First-principles data

When a substitutional aluminum impurity at the titanium site in rutile titanium(IV) oxide (P4₂/mnm) (charge +1, spin 1, about Cs symmetry, nucleus: Ti with 6 O at 1.84 to 2.15 Å, 2.15 Å from the atom with the most spin, mean of 2 alike) is calculated with DD-PBE0 on HSE06 geometries, the ⁴⁷Ti isotropic hyperfine coupling constant is 1.26 MHz, the titanium-47 axial hyperfine parameter b, defined by A∥ = a + 2b is -0.08 MHz, the nuclear quadrupole coupling constant C_Q of ⁴⁷Ti is -16.2 MHz and the site spin magnetisation (Voronoi-cell integration) is -0.021 electrons.